Computed values

Compound & Space group & Case & Theory & Remark & Result \\
\hline
bare Cu(111) vs. a-SiO₂ (4.1 OH/nm²) & - & initial uptake of isopropoxodimethylaluminium after the inhibitor acetylacetone (enol) (100 Pa; a layer with a one-molecule gap in each cell wherever it stays), 10 Pa precursor partial pressure & transition-state theory on optB88-vdW//r²SCAN+rVV10 (no better than guessing on published processes) & r2SCAN+rVV10 missed its lab check on sticking probabilities; first steps on ideal surfaces, not a film's selectivity; one patch of a glass that a learned potential made; the reference surface relaxed to a lower form; the slab has a lower form; this approach missed its lab check on selectivity; uptake on Cu(111) is rough; uptake on SiO2 may be too high & orders of magnitude by which uptake on Cu(111) is faster than on SiO₂ at 150 °C -0.1; orders of magnitude by which uptake on Cu(111) is faster than on SiO₂ at 250 °C -0.6 \\
AlEt3 adsorbed on β-Si3N4(0001) with 6.0 F and 6.0 NH per nm² & - & coverage 0.67 per nm², reacted: split into AlC4H10F (with F from the surface, on F) and C2H5 (on Si), 1 Al-C bond opened & rev-vdW-DF2//r²SCAN+rVV10 & not checked against measurements; counts from the monomer, though the vapour can be largely dimers; other products may be lower & E_ads for reactive adsorption from the gas phase (negative if exothermic) -1.19 eV \\
adsorbate-free W (110) facet & - & C atom (bonded to O and Mo, and to 3 W of the surface; one of 3 alike) of intact adsorbed Mo(CO)6, 0.88 nm⁻² coverage & r²SCAN+rVV10 & at best metastable, as a reacted form is lower & internuclear distance of the carbon-oxygen bond 1.37 Å; internuclear distance of the carbon-molybdenum bond 2.14 Å; smallest r(C–W) to a substrate atom 2.14 Å; d_max(C–W_surf) 2.35 Å; height relative to the topmost heavy atom of the surface before adsorption 1.4 Å \\
zinc-blende InP & F-43m & As on In's site, charge +2, no free-carrier scattering & PBEsol (partly with r²SCAN force constants) + T-matrix and Boltzmann transport & the same calculation in r2SCAN missed its lab check on dopants that give free carriers; the defect's scattering is probably a little low & defect concentration for a 10% reduction in lattice thermal conductivity at 300 K 7.2e+18 per cm³; defect concentration for a 50% reduction in lattice thermal conductivity at 300 K 1.3e+20 per cm³ \\
gas-phase reaction HfPh(OMe)3 → Hf(OMe)3 + Ph & - & - & PBE0-D3(BJ) & - & Hf-C bond length to the leaving ligand in the reactant 2.226 Å; total Wiberg-Mayer bond order to the leaving ligand 0.77; inverse compliance constant of the breaking bond 196 N/m; q_Bader(leaving ligand) in the reactant -0.60 e; unrelaxed electronic dissociation energy 387 kJ mol⁻¹ \\
isolated neutral S–Sb atom pair & - & state: lowest found, energy reference: free atoms & scalar-relativistic r²SCAN & not checked against measurements & pair potential V(r) at r = 0.6 Å 886.9 eV; pair potential V(r) at r = 0.7 Å 531.6 eV; pair potential V(r) at r = 0.8 Å 323.5 eV; pair potential V(r) at r = 0.9 Å 204.9 eV; pair potential V(r) at r = 1 Å 134.5 eV; pair potential V(r) at r = 1.1 Å 90.25 eV \\
bare (110) face of tantalum & - & butanethiol adsorbed, 1.23 nm² surface unit cell, gas-phase pressure of 10 Pa & transition-state theory on rev-vdW-DF2//r²SCAN+rVV10 & this method missed its lab check on desorption & log10(θ) at adsorption-desorption equilibrium for the intact molecule, 250 °C, reactions ignored 0.0 \\
interstitial O in amorphous In-Ga oxide (In:Ga = 3:1) & - & at a site where it rests at charge 0 as a peroxide ion, with O bonded to In at 2.12 Å, In at 2.13 Å, In at 2.63 Å, and O bonded to In at 2.16 Å, In at 2.41 Å, In at 2.54 Å, Fermi level at the conduction band minimum, against ½O2 & HISS & a learned potential made the glass; not checked against measurements, and a related check on crystals missed; a single hole may be bound too weakly; one site in one model & E^f (q = -1) 0.23 eV \\
the Σ21 (541)[-111] symmetric tilt grain boundary in CsCl-type IrAl & - & - & GGA-PBEsol & not checked against measurements & separation work 3.28 J/m^2 \\
reaction MoF* + H* → Mo* + HF* on Mo/N-terminated β-Mo2N(001) & - & - & harmonic transition-state theory on RPBE//rev-vdW-DF2 & the saddle is only one stage's, and another may be higher; DFT didn't follow the whole path & log10 k_fwd (s⁻¹ per site, unit coverages) at 200 °C -11.4; log10 k_fwd (s⁻¹ per site, unit coverages) at 300 °C -7.0; log10 k_fwd (s⁻¹ per site, unit coverages) at 400 °C -4.0; log₁₀(k_−1/s⁻¹), reverse step, per site with θ = 1 for each reacting adsorbate, T = 300 °C 12.4 \\
reduced-density amorphous InGaZnO₄ (ρ = 5.24 g cm⁻³) & - & O atom (bonded to 2 In and 1 Zn; 1.68 Å from the defect) at interstitial H (charge -1; as a hydroxyl; nearest metals Ga at 2.5 Å, In at 2.6 Å, Zn at 2.8 Å, In at 3.0 Å and In at 3.1 Å) & LAK on r²SCAN geometries & such values missed their lab check; a learned potential made the glass; metals trap two of the electrons, and in HSE06 such forms are almost never as stable as charge +1 & ¹⁷O quadrupole coupling constant (C_Q) 3.15 MHz \\
cubic yttrium(III) oxide & No. 206 & substitutional nitrogen on the oxygen site (N_O), charge +2, spin 1/2, about C1 symmetry, nucleus: Y with 5 O at 2.20 to 2.27 Å and 1 N at 2.30 Å, 2.3 Å from the atom with the most spin & HSE & the isotropic part lacks core polarization & isotropic hyperfine constant a of yttrium-89 5.08 MHz; ⁸⁹Y dipolar hyperfine coupling constant T (A∥ = A_iso + 2T) 0.29 MHz \\